Simulation summary

With PBE plus HSE06's difference at one k-point, with HSE06 band edges, we obtain for the Te–Al complex in a silicon layer with a thickness of 3 µm and a doping concentration of 1.2×10^15 cm^-3 a first trap energy level (ET − EV) of 0.984 eV and a position of the last level below the conduction band minimum (CBM) of 0.171 eV.